First-principles data

crystal	functional	remark	result
ZnI* dissociation to Zn* and I* on the Mo(110) surface	harmonic transition-state theory on RPBE//rev-vdW-DF2	a bond is so stretched that an adsorbate may be little more than its pieces; the path may rise further; the barrier may be far too high, as the path may not begin at the reactant's lowest pose; the path may not begin at the reactant's pose; only an estimate, as no saddle converged	base-10 logarithm of the forward reaction rate constant in s⁻¹ at 200 °C 6.4; base-10 logarithm of the forward reaction rate constant in s⁻¹ at 300 °C 7.4; base-10 logarithm of the forward reaction rate constant in s⁻¹ at 400 °C 8.1
formation of Mo(NH2)Br2* and Br* from Mo(NH2)Br3* on the Mo/N-terminated β-Mo2N(001) slab	harmonic transition-state theory on rev-vdW-DF2	this method missed its lab check on barriers	base-10 logarithm of the forward reaction rate constant in s⁻¹ at 200 °C 8.8; base-10 logarithm of the forward reaction rate constant in s⁻¹ at 300 °C 9.5; base-10 logarithm of the forward reaction rate constant in s⁻¹ at 400 °C 10.0; log10 of the backward rate constant in site⁻¹ s⁻¹ at 300 °C and unit coverages 8.9